First-principles data

When the (130) surface plane of Co3Ga2Ge (#65) (top layer a half-occupied layer of Ga2Ge, then 3 Co) is calculated with r²SCAN, the E_surf is 1.81 J/m2. We ran r²SCAN+rVV10 on the (-112) surface plane of ordered GeSe0.75S0.25 (#2) (top layer 2 Se, then Se) and found that its E_surf is 0.38 J/m2. We ran r²SCAN on the (101) surface of Ho2SbO2 (I4/mmm) (ending in half a plane of Sb over O) and found that its E_surf is 0.84 J/m2. When the (111) surface plane of Ca2SnO2S2 (#12) (top layer O, then S) is calculated with r²SCAN, the E_surf is 0.63 J/m2. When the (001) surface plane of Sr2CoO4 (#139) (top layer O, then Sr) is calculated with r²SCAN, the E_surf is 0.63 J/m2. We ran r²SCAN+rVV10 on the (111) surface plane of K2PdCl4 (#123) (top layer Cl, then K2PdCl2) and found that its E_surf is 0.23 J/m2. We ran r²SCAN on the (100) surface plane of β-BaB4O7 (top layer 2 O, then 2 B) and found that its E_surf is 0.87 J/m2. We ran r²SCAN on the (001) surface of MnPt (P4/mmm) (ending in half a plane of Mn over Pt) and found that its E_surf is 2.30 J/m2. When the (010) surface of La2WO6 (Pmn21) (ending in O over 2 O) is calculated with r²SCAN, the E_surf is 0.66 J/m2. We ran r²SCAN+rVV10 on the (010) surface plane of SnSO4 (#2) (top layer O, then O and Sn) and found that its E_surf is 0.34 J/m2. When the (10-11) surface plane of SnP3 (#166) (top layer SnP, then 2 P) is calculated with r²SCAN, the E_surf is 0.40 J/m2. When the (10-11) surface plane of Y2Rh3Pt (#166) (top layer a half-occupied layer of Rh, then Y) is calculated with r²SCAN, the E_surf is 1.88 J/m2.